Simulation summary

compound  case  functional  remark  thermochemical threshold energy at 0 K [eV]
the gas-phase ion-pair formation e⁻ + tBuCOOH → (CH3)2CC(O)OH⁺ (rearranged) + CH3⁻ + e⁻  parent molecule: pivalic acid  CCSD(T)//ωB97X-D3(BJ)  not checked against measurements  10.42
the gas-phase ion-pair formation e⁻ + Ga(CF3)3 → Ga(CF3)2⁻ + CF3⁺ + e⁻  -  PBE0-D3(BJ)//ωB97X-D3(BJ)  not checked against measurements  9.21